GaGeO₃ [P-31m, No. 162], Co_Ge defect by the study of a defect (r²SCAN, along one configuration coordinate) -> full width at half maximum of the defect emission at 300 K 0.62 eV, Huang-Rhys factor of the defect 10.4
rutile SnO₂, Fᵢ defect by DFT (r2SCAN) (remark: with the framework broken) -> F binding energy (one added atom) -1.24 eV
Cs₄Mn₃Cl₁₀ [I4/mmm, No. 139] by r²SCAN+U+rVV10 -> bulk modulus K 30 GPa
Cd(IO₃)F [P2₁2₁2₁, No. 19] by hybrid DFT (HSE06) -> volume 14.9 Å³ per atom
LiMn2Al8 [Cm] by DFT (r2SCAN) -> shear elastic modulus 57 GPa, modulus of elasticity in tension 140 GPa
kravtsovite (PdAg₂S), (5 3 0) slab by DFT (r2SCAN) -> WF 4.37 eV
ZnCo₃Fe₈O₁₆ [P-4m2, No. 115] by DFT (r2SCAN) -> bulk modulus K 179 GPa
Cd₅OS₄ [I-4m2, No. 119] by r²SCAN+rVV10 -> magnetic moment 0.00 μB per atom
Cu2MoBr6 [C2/m], (11-2) surface by r²SCAN+rVV10 (remark: perhaps lowered by a distortion) -> surface energy 0.20 J m-2
MoRu₇ [P-6m2, No. 187], Fᵢ defect by DFT (r2SCAN) -> F binding energy (one added atom) -2.08 eV, change in cell volume induced by one extra fluorine atom 13.1 Å^3, change in the cell's net magnetic moment due to a single fluorine interstitial 0.00 μB
ScAl2CON [P63mc] by DFT (r2SCAN) -> theoretical minimum direct band gap 2.60 eV
Ti₈BN₇ [Fm-3m, No. 225] by DFT (r2SCAN) -> mass density 5.27 g/cc, atomisation energy per atom 6.61 eV per atom, DOS(E_F) 0.334 per eV per atom
Ca₇PdPt₂₄O₄₈ [Cmmm, No. 65] by DFT-PBEsol -> heat of formation -1.07 eV per atom
Mg2InSbN4 [Pmn21] by DFT (r2SCAN) -> magnetic moment 0.00 μB per atom
(11-24)-oriented WCo₃ surface [P-6m2, No. 187] by DFT (r2SCAN) -> WF 4.48 eV
LuTa3O9 [Pnma] by DFT (r2SCAN) -> volume 11.5 Å³ per atom
MgZnTi₂O₆ [R3, No. 146] by DFT (r2SCAN) -> r2SCAN electronic dielectric constant 4.86
(3 1 1)-oriented MoGa₂ surface [Fddd, No. 70] by DFT (r2SCAN) -> surface energy 1.57 J m-2
Sc₆VO₁₂ [R-3, No. 148] by DFT (r2SCAN) -> heat of formation -3.43 eV per atom
(1 1 1)-oriented Zr₂CuGa₃ surface [Cm, No. 8] by r²SCAN+rVV10 -> surface energy 1.83 J m-2
MnP-type RuP by DFT (r2SCAN) -> maximum magnetic moment on an individual atom 0.26 μB, saturation magnetization 0.00 T, magnitude of the spin polarisation P at the Fermi energy 0.00 %, energy gain of the FM state over the most stable alternative spin configuration -8 meV per magnetic atom
(10-10)-oriented hexagonal close-packed Al surface by DFT (r2SCAN) -> WF 4.20 eV [measured: Al (phase not stated): work function = 4.3 eV (very clean surface, typical value)]
Nb₃WSe₈ [Cm, No. 8] by r²SCAN+rVV10 -> heat of formation -0.90 eV per atom
(0001)-oriented Cd₃PCl₃ surface [P-3m1, No. 164], atoms: as cut, against: water by band alignment (HSE06, as a correction to r²SCAN+rVV10) (remark: from the mean of two faces 1.1 eV apart) -> height of the HSE06 conduction band edge above the water reduction level at pH 7 -0.46 eV, E(O₂/H₂O) − E_V (HSE06, pH 7) 2.15 eV, limiting margin by which the HSE06 band edges straddle the water redox potentials at pH 7 -0.46 eV